DFT results

## monoclinic Au1 Bi2 Cu1 Te6 (No. 8)
DFT-r2SCAN results
formation energy: -0.1 eV per atom

## alpha-MoB2 (No. 191), potassium substitutional on molybdenum, substituted fraction x = 1/8
PBEsol+SOC results
density of states within about 0.4 eV of the Fermi level: 0.432 states/eV per atom

## tetragonal Co9 Gd1 Si2 (No. 141), nickel substitutional on cobalt (12-fold site), substituted fraction x = 1/18
DFT-PBEsol results
density of states within about 0.4 eV of the Fermi level: 1.204 states/eV per atom
spin polarisation near the Fermi level: -33.55 %
net spin moment of the cell: 30.24 μB
largest spin moment on one atom: 6.859 μB

## tetragonal Ag1 Cd1 Cu1 Si1 Te4 (No. 82), bismuth substitutional on silicon, substituted fraction x = 1/5
DFT-r2SCAN results
theoretical widest gap near the Fermi level: 0.553 eV
theoretical gap between filled and empty levels: 0.032 eV